compound	system	method	remark	D_0 [eV]
AlF(OH)(g) dissociating to AlF(g) and OH(g)	-	PBE0-D3(BJ)//ωB97X-D3(BJ)	not checked against measurements	3.29
W(CO)₂(NH₃)(g) dissociating to W(CO)₂(g) and NH₃(g)	-	CCSD(T)//ωB97X-D3(BJ)	not checked against measurements	1.49
the gas-phase dissociation RuO2H2 → RuO2H + H	-	CCSD(T)//ωB97X-D3(BJ)	not checked against measurements; some of this molecule's thresholds have a large triples correction	3.03
the gas-phase dissociation CoCl2(AsH3) → CoCl2 + AsH3	-	ωB97M-V//ωB97X-D3(BJ)	not checked against measurements	0.49
gas-phase dissociation TaF4(OtBu) → TaF4 + OtBu	-	PBE0-D3(BJ)//ωB97X-D3(BJ)	not checked against measurements	4.67
gas-phase fragmentation of W(NH₂) into atomic tungsten and NH₂	-	ωB97M-V//ωB97X-D3(BJ)	not checked against measurements; includes a large, rough spin-orbit shift; a ground state's spin is unsure	3.97
gas-phase dissociation GaF3(py) → GaF2(py) + F	py: pyridine	B2GP-PLYP-D3(BJ)//ωB97X-D3(BJ)	not checked against measurements	5.70
TiCl₃(NH₃) → TiCl₂(NH₃) + Cl (gas phase)	-	B2GP-PLYP-D3(BJ)//ωB97X-D3(BJ)	not checked against measurements	4.50
gas-phase dissociation RuEt(CO) → Ru(CO) + C2H5	-	CCSD(T)//ωB97X-D3(BJ)	not checked against measurements	2.57
the gas-phase dissociation Ru(CO)3(OH2) → Ru(CO)3 + H2O	-	ωB97M-V//ωB97X-D3(BJ)	not checked against measurements	0.91
gas-phase dissociation SiMe2(CF3) → SiMe2 + CF3	-	B2GP-PLYP-D3(BJ)//ωB97X-D3(BJ)	not checked against measurements	2.70
gas-phase dissociation Al(OMe) → Al + OCH3	-	ωB97M-V//ωB97X-D3(BJ)	not checked against measurements	5.07
gas-phase dissociation dmap → (CH3)2NCH2CHCH3 + O	parent molecule: 1-dimethylamino-2-propoxyl radical	B2GP-PLYP-D3(BJ)//ωB97X-D3(BJ)	not checked against measurements	3.84
the gas-phase dissociation MoCl(NMe2) → Mo(NMe2) + Cl	-	ωB97M-V//ωB97X-D3(BJ)	not checked against measurements	4.59
the gas-phase dissociation MoCpH → MoCp + H	-	PBE0-D3(BJ)//ωB97X-D3(BJ)	not checked against measurements; a ground state's spin is unsure	2.99
the gas-phase dissociation SbO2Br → SbOBr + O	-	r2SCAN-D4//ωB97X-D3(BJ)	not checked against measurements	2.39
gas-phase dissociation Nb(OEt)3 → Nb(OEt)2 + OEt	-	PBE0-D3(BJ)//ωB97X-D3(BJ)	not checked against measurements; a structure keeps a stray imaginary mode	3.80
GaH₂(NiPr₂) → GaH(NiPr₂) + H (gas phase)	-	PBE0-D3(BJ)//ωB97X-D3(BJ)	not checked against measurements	3.31
gas-phase dissociation Rh(Me-amd)(CO)2 → Rh(CO)2 + Me-amd	Me-amd: N,N'-dimethylacetamidinato	r2SCAN-D4//ωB97X-D3(BJ)	not checked against measurements	3.81
the gas-phase dissociation LaI2(OH) → LaI2 + OH	-	CCSD(T)//ωB97X-D3(BJ)	not checked against measurements	5.60
gas-phase dissociation Sc(OMe)2 → Sc(OMe) + OCH3	-	ωB97M-V//ωB97X-D3(BJ)	not checked against measurements	4.48
gas-phase fragmentation of In(CF₃) into atomic indium and CF₃	-	ωB97M-V//ωB97X-D3(BJ)	not checked against measurements	2.51
gas-phase dissociation AlMe2(OH) → AlMe(OH) + CH3	-	B2GP-PLYP-D3(BJ)//ωB97X-D3(BJ)	not checked against measurements	3.45
the gas-phase dissociation SnH2F → SnHF + H	-	PBE0-D3(BJ)//ωB97X-D3(BJ)	not checked against measurements	1.53